compound & symmetry & functional & bulk modulus K [GPa] \\
\hline
In2Ni2La & I4/mmm, no. 139 & r²SCAN+rVV10 & 96 \\
AlInCdS4 & I-4, no. 82 & r²SCAN+rVV10 & 40 \\
MgHgTeSe & R3m & r²SCAN+rVV10 & 44 \\
Mg3O4H2 & P-3m1, no. 164 & r²SCAN+rVV10 & 90 \\
FeMn3S6 & R-3, no. 148 & r²SCAN+rVV10 & 58 \\
AuPd2Zr2 & Cmcm, no. 63 & r²SCAN & 150 \\
HgCuAgSiSe4 & I-4, no. 82 & r²SCAN+rVV10 & 64 \\
CuRh4Sc3 & R-3m, no. 166 & r²SCAN & 158 \\
Ba7GeTa16O48 & P31m, no. 157 & GGA-PBEsol & 83 \\
Pd20Na3P6 & Fm-3m, no. 225 & r²SCAN & 147 \\
half-Heusler BiNiSc & - & r²SCAN & 99 \\
TiCa2N2 & P-3m1, no. 164 & r²SCAN+rVV10 & 87 \\
Al2CaSe2S2 & Fddd, no. 70 & r²SCAN & 43 \\
CuTbSi2 & Cmcm, no. 63 & r²SCAN & 115 \\
Nb4TaB6 & Amm2, no. 38 & r²SCAN & 285 \\
LuGdI6 & R3, no. 146 & r²SCAN+rVV10 & 12 \\
PbPd16Si15 & Cm, no. 8 & r²SCAN & 154 \\
ZnNiAs2O7 & P21/c & r²SCAN+U & 115 \\
PdAu3 & I4/mmm & r²SCAN+rVV10 & 173 \\
DyNaS2 & R-3m, no. 166 & r²SCAN+rVV10 & 52 \\
Ir3K2O8 & C2/m, no. 12 & r²SCAN & 74 \\
Pt3PdNi4 & P4/mmm, no. 123 & r²SCAN & 223 \\
NbGa31Sb8As24 & R3m & r²SCAN+rVV10 & 68 \\
TmAgW2O8 & P2/c & r²SCAN & 110 \\
Sn16In31CrSe16 & P2, no. 3 & r²SCAN+rVV10 & 41 \\
ordered Mg0.5Cd0.5Te0.75Se0.25 & P-4m2, no. 115 & r²SCAN+rVV10 & 43 \\
Bi4Sb3Te & P-3m1, no. 164 & r²SCAN+rVV10 & 37 \\
Hf4CaN6 & C2/m, no. 12 & r²SCAN & 190 \\
InLi3O3 & P-31c, no. 163 & r²SCAN & 106 \\
GaInHgSe4 & I-4, no. 82 & r²SCAN+rVV10 & 36 \\
Ni2Nb3Si & Fd-3m, no. 227 & r²SCAN & 199 \\
TiGe2O6 & P-31m, no. 162 & r²SCAN & 249 \\